With r²SCAN, we obtain for MnCo5Ga4 in R-3m a r.m.s. velocity on the Fermi surface of 2.92 10⁵ m/s, an ω_p,a of 4.17 eV, a plasma frequency along the b axis of 4.17 eV and a ħω_p,c of 0.98 eV. With r²SCAN, we obtain for AgAl5 in #164 a r.m.s. velocity on the Fermi surface of 11.27 10⁵ m/s, an ω_p,a of 9.08 eV, a plasma frequency along the b axis of 9.08 eV and a ħω_p,c of 7.66 eV. With r²SCAN, we obtain for CoGaAl in #62 a r.m.s. velocity on the Fermi surface of 4.11 10⁵ m/s, an ω_p,a of 3.06 eV, a plasma frequency along the b axis of 4.69 eV and a ħω_p,c of 2.85 eV. With r²SCAN, we obtain for Co6Ga5Ge in Cmmm a r.m.s. velocity on the Fermi surface of 5.66 10⁵ m/s.